Simulation summary

r2SCAN meta-GGA run on cubic SrCrO3, (211) surface finished: surface energy γ = 0.76 J m⁻²
r2SCAN+rVV10 run on CdSiSb2 [I-42d], (110) surface finished: surface energy γ = 0.62 J m⁻²
r2SCAN meta-GGA run on Y2MnIr3 intermetallic [P6_3/mmc], (0001) surface finished: surface energy γ = 1.86 J m⁻²
r2SCAN meta-GGA run on Ti2SiC [P63/mmc], (10-11) surface finished: surface energy γ = 2.26 J m⁻²